Q: What does HSE06+D3(BJ) give for Bi2Sb2S2Te3Se (space group Cm) (remark: doubtful: it includes the strain energy of another functional's geometry)?
A: The energy of mixing from BiSbSTe2 and BiSbSSe2 in the Cm structure is 15.67 meV/atom.

Q: What does hybrid DFT (HSE06) give for In₂CaO₄ (space group Fd3̄m, No. 227)?
A: The electron effective mass is 0.32 m_e.

Q: What does DFT (PBEsol) give for α-ThSi2-type LaSi₂?
A: The density of states within about 0.2 eV of the Fermi level is 0.545 states/eV per atom, the Drude plasma energy (mean over directions) is 5.291 eV, the Drude plasma energy (in the basal plane) is 5.275 eV, the Drude plasma energy (along c) is 5.324 eV, the resistivity times mean free path, ρλ (mean over directions) is 12.09 10⁻¹⁶ Ω m² and the resistivity times mean free path, ρλ (in the basal plane) is 12.34 10⁻¹⁶ Ω m².

Task: estimate the DFT (PBEsol) result for In₂Ag₂MgSr (space group C2/m, No. 12).
Answer: volume 24.1 Å³/atom